TaO$_2$I in No. 63, 600 K
functional: r²SCAN+rVV10
lattice thermal conductivity within one 100 nm grain (a): 8.3 W/(m K)
lattice thermal conductivity within one 100 nm grain (b): 0.43 W/(m K)
lattice thermal conductivity within one 100 nm grain (c): 5.4 W/(m K)

MgZn$_3$Te$_4$ in No. 121, 300 K
functional: r²SCAN+rVV10
lattice thermal conductivity within one 100 nm grain (a): 4.3 W/(m K)
lattice thermal conductivity within one 100 nm grain (b): 4.3 W/(m K)
lattice thermal conductivity within one 100 nm grain (c): 3.9 W/(m K)